CH3OH* → CH2OH* + H* on Ir(111) precovered with 3.9 CO/nm², 1.03 nm² cell by harmonic transition-state theory on rev-vdW-DF2 (remark: this method missed its lab check on clean surfaces' barriers; any barrier to entering the layer is left out) → common logarithm of the reaction probability per surface collision from the gas phase at 300 °C, layer blocking not included -6.0
the reaction HCOOH* → CHOH* + O* on Ru(0001) precovered with 2.5 acac per nm², 1.59 nm² cell, acac: acetylacetonate by harmonic transition-state theory on r²SCAN+rVV10//rev-vdW-DF2 (remark: the same calculation in rev-vdW-DF2 missed its lab check on clean surfaces' barriers; any barrier to entering the layer is left out) → common logarithm of the reaction probability per surface collision from the gas phase at 300 °C, layer blocking not included -5.6
reaction Rh(EtCp)(chd)* → Rh(chd)* + (EtCp)* on Rh(111) precovered with 5.7 NH per nm², 1.57 nm² cell, chd: 1,3-cyclohexadiene by harmonic transition-state theory on RPBE//rev-vdW-DF2 (remark: DFT didn't follow the whole path; may be too fast, as any rise to the separated fragments isn't counted) → common logarithm of the reaction probability per surface collision from the gas phase at 300 °C, layer blocking not included -32.4
the reaction N2H4* → NH2NH* + H* on Mo(321) precovered with 12.6 NH per nm², 1.11 nm² cell by harmonic transition-state theory on r²SCAN+rVV10//rev-vdW-DF2 (remark: the same calculation in rev-vdW-DF2 missed its lab check on clean surfaces' barriers; any barrier to entering the layer is left out) → common logarithm of the reaction probability per surface collision from the gas phase at 300 °C, layer blocking not included 0.0